When trigonal SnNbS3Se in P3m1, #156 is calculated with PW91, the electronic density of states near the Fermi level (within about 0.2 eV) is 0.423 states/eV per atom.

We ran PBE on hexagonal ordered Ge0.5Si0.5O2 in P-6m2, #187 (on the lattice of HfSiO4) and found that its calculated Eg (direct) is 1.385 eV.

When cubic GeNiSi in F-43m, #216 is calculated with MACE-MPA-0 (machine-learned potential), the mean atomic volume is 14.8 Å3/atom.

When orthorhombic CoTi3Si4 in Pmmm, #47 (at 16 GPa) is calculated with PBE, the magnetic moment per atom is 0.11 Bohr magnetons per atom.

When monoclinic Sn4Cu3Au in P2/m, #10 (+1% biaxial strain in the (001) plane) is calculated with PBEsol, the mean atomic volume is 19.5 Å3/atom.

When monoclinic BiK2SbS4 in C2/m, #12 is calculated with PBEsol, the ρ_calc is 4.288 g/cm3, the mean nearest-neighbour distance is 2.873 angstrom, the a-axis length is 14.86 angstrom, the lattice parameter b is 4.047 angstrom, the unit-cell parameter c is 7.007 angstrom and the lattice parameter β (conventional cell) is 99.03 °.

When a nanosheet of Hf3S5Se (+1.5% biaxial strain in its plane) is calculated with LDA, the electron effective mass is 0.41 m₀.

We ran PBEsol on rhombohedral MoLiS2 in R-3m, #166 and found that its electronic density of states near the Fermi level (within about 0.2 eV) is 0.570 states/eV per atom and its mean Fermi velocity ⟨vF⟩ is 3.842 10⁵ m/s.